formula  system  theory  remark  result
a-In2O3  O atom (bonded to 3 In; to 4 In without the defect; 3.44 Å from the defect) at an O vacancy holding one H (charge +1; as H on metal; the missing O was bonded to 4 In; nearest metals In at 1.8 Å, In at 2.6 Å, In at 2.6 Å, In at 3.6 Å and In at 3.6 Å)  HSE06 on r2SCAN geometries  such values missed their lab check; a learned potential made the glass; includes a lasting rearrangement of the glass  quadrupole coupling C_Q of ¹⁷O 5.41 MHz
wurtzite GaN with 33.3% In on the cation sublattice  (0001) thin film, in-plane biaxial strain 0%, one Ga32In16N48 quasirandom supercell, homogeneous ferroelectric switching along the path through the planar h-BN-like configuration  r²SCAN  the same calculation in r2SCAN+rVV10 missed its lab check; real films switch at far lower fields  intrinsic coercive field from the path's steepest slope (forward) 39.9 MV/cm; intrinsic coercive field from the path's steepest slope (backward) 41.2 MV/cm